DFT results

crystal & case & functional & remark & NQCC C_Q for ¹⁷O [MHz] \\
\hline
amorphous In-Zn oxide (In:Zn = 2:1) & O atom (bonded to 2 In and 2 Zn; 2.62 Å from the defect) at interstitial H (charge -1; as H on metal; nearest metals Zn at 1.9 Å, In at 2.0 Å, Zn at 2.1 Å, Zn at 2.8 Å and In at 3.3 Å) & LAK on r²SCAN geometries & such values missed their lab check; a learned potential made the glass; usually not the lowest form at this charge & 2.28 \\